Simulation summary

## Y2CsCAs (P4mm), -0.5% equibiaxial strain in (001)
DFT (PBE) results
ΔE vs. the undeformed cell: 0.679 meV per atom
direction-averaged in-plane stress σip (positive for tension): -0.480 GPa

## alpha-Zn3P2 (P4_2/nmc), -1.6% equibiaxial strain in (001)
PET-OMAD-S (machine-learned potential) results
ΔE vs. the undeformed cell: 3.103 meV per atom
direction-averaged in-plane stress σip (positive for tension): -1.770 GPa